First-principles data

Al2YLaO6 [Imm2, #44], Al-site Cd, 1/8 substitution | r²SCAN | net spin moment of the cell 1 μB | largest spin moment on one atom 0.120 μB
B2 CsCl, neutral missing Cs atom, 32-atom supercell | PBE (remark: doubtful: the moment doesn't fit the electron count, so bands are partly filled on this k-mesh) | net spin moment of the cell 0.746 μB | largest spin moment on one atom 0.053 μB
chalcopyrite MgSiN2, neutral N self-interstitial, 32-atom supercell | rSCAN | net spin moment of the cell 1 μB | largest spin moment on one atom 0.463 μB
Sn3GeO8 [Pmm2, #25], neutral missing Sn atom (site 6 of 6), 24-atom supercell | PW91 | net spin moment of the cell 3.995 μB | largest spin moment on one atom 0.452 μB
Cd3SeTe2 [I-4m2, #119], neutral missing Cd atom (next to 4 Te), 30-atom supercell | PBEsol (remark: doubtful: the moment doesn't fit the electron count, so bands are partly filled on this k-mesh) | net spin moment of the cell 0.738 μB | largest spin moment on one atom 0.047 μB
NbVO4 [Imm2, #44], O-site F (next to 1 Nb and 2 V), with 25% fluorine | vdW-DF-cx | net spin moment of the cell 2.897 μB | largest spin moment on one atom 2.288 μB
SnSi5C6 [P3m1, #156], neutral missing Si atom (site 1 of 5), 36-atom supercell | PBE (remark: doubtful: the moment doesn't fit the electron count, so bands are partly filled on this k-mesh) | net spin moment of the cell 0.719 μB | largest spin moment on one atom 0.196 μB
InZnScO4 [R3m, #160], neutral missing Sc atom, 28-atom supercell | r²SCAN | net spin moment of the cell 3 μB | largest spin moment on one atom 0.372 μB
Mg2AlNbO6 [R3], neutral Al vacancy, 40-atom cell | PBEsol | net spin moment of the cell 3 μB | largest spin moment on one atom 0.443 μB
GeSi3O8 [Cmmm], Ag substituting for Si (site 1 of 2), 1 in 6 | LDA (remark: doubtful) | net spin moment of the cell 0.500 μB | largest spin moment on one atom 0.184 μB
Ta2NbVO10 [Pm], N substituting for O (site 2 of 10), 5% N | PBEsol | net spin moment of the cell 1 μB | largest spin moment on one atom 0.741 μB
MnRb2Te2 [C2/c, #15], neutral interstitial H atom, 30-atom supercell | PBEsol | net spin moment of the cell 29 μB
In5P3As2 [I-4m2], Si substituting for In (site 2 of 3), 20% Si | PBE (remark: doubtful) | net spin moment of the cell 0.333 μB | largest spin moment on one atom 0.085 μB
MnSiO4 [Cmmm, #65], neutral missing Mn atom, 36-atom supercell | PBE | net spin moment of the cell 1 μB | largest spin moment on one atom 2.278 μB
ZnCdSiO4 [I2_12_12_1, #24], O-site P (site 2 of 2), 1/16 substitution | revTPSS | net spin moment of the cell 1 μB | largest spin moment on one atom 0.336 μB
rhombohedral FeBiO3, Fe-site Mn, 1/6 substitution | revPBE | net spin moment of the cell 1 μB | largest spin moment on one atom 3.780 μB
Sn3Ge2SiN8 [C2/m], Ga substituting for Sn (6-fold site), 1 in 6 | PBEsol (remark: doubtful) | net spin moment of the cell 0.189 μB | largest spin moment on one atom 0.030 μB
HfZrO4 [P-4m2, #115], neutral missing Zr atom, +1% biaxial strain in the (001) plane, 24-atom supercell | PBEsol | net spin moment of the cell 4 μB | largest spin moment on one atom 0.553 μB
Hf4SSe6Te [Pm, #6], neutral missing Se atom (site 2 of 6), 24-atom supercell | LDA (remark: doubtful: the moment doesn't fit the electron count, so bands are partly filled on this k-mesh) | net spin moment of the cell 0.687 μB | largest spin moment on one atom 0.175 μB
zinc-blende BN, N-site C, 1/27 substitution | PBEsol (remark: doubtful: the moment doesn't fit the electron count, so bands are partly filled on this k-mesh) | net spin moment of the cell 0.763 μB | largest spin moment on one atom 0.123 μB
MoW3SSe7 [P3m1, #156], W-site Re (site 3 of 3), 1/9 substitution | PBE (remark: doubtful) | net spin moment of the cell 0.384 μB | largest spin moment on one atom 0.111 μB
In4HgMgS8 [F-43m, #216], Hg-site Au, 1/4 substitution | PBEsol | net spin moment of the cell 0.993 μB | largest spin moment on one atom 0.160 μB
AlGaO3 [R-3, #148], Ga-site Pb, 1/8 substitution | PBE | net spin moment of the cell 0.928 μB | largest spin moment on one atom 0.225 μB
ZnMgO2 [P3m1, #156], neutral missing Zn atom (site 2 of 3), 36-atom supercell | LDA (remark: doubtful: the moment doesn't fit the electron count, so bands are partly filled on this k-mesh) | net spin moment of the cell 1.754 μB | largest spin moment on one atom 0.355 μB